First-principles data

Compound & Case & Functional & Remark & Result \\
\hline
α-cristobalite SiO2(101) with 4.9 single silanols per nm² & etch step (*O)3Si(OH) + H2O(g) → (*O)2Si(OH)2 + *OH (H2O breaking the Si-O back bond), 1.63 nm² cell & r2SCAN+rVV10 & - & length of the new Si-O bond in the product 1.64 Å; length of the new O-H bond in the product 0.97 Å \\
Si(100)-(2×1), with one Br on each dimer atom & etch step (*Si)2(*SiBr)SiBr + H2O(g) → (*Si)2SiBr(OH) + *SiHBr (H2O breaking the Si-Si dimer bond), 1.18 nm² cell & r2SCAN+rVV10 & - & length of the new Si-O bond in the product 1.64 Å; length of the new Si-H bond in the product 1.51 Å \\
hydroxylated α-Al2O3(0001) with 15.3 bridging OH/nm² & reaction O-H* + SiMe3(NHSiMe3) → O-SiMe3* + SiMe3(NH2) (first ligand exchange), 1.37 nm² slab cell & r2SCAN+rVV10 & - & length of the new Si-O bond in the product 1.67 Å \\
β-Si3N4(0001) with 6.0 NH2 and 6.0 NH per nm² & etch step (*N)2SiF2 + HCOOH(g) → (*N)SiF2(OCHO) + *NH (HCOOH breaking the Si-N back bond; once the site has reacted with 1 HF; the site also has a dative bond to *NH2), 1.50 nm² cell & r2SCAN+rVV10 & other bonds change too & length of the new Si-O bond in the product 1.66 Å; length of the new N-H bond in the product 1.01 Å \\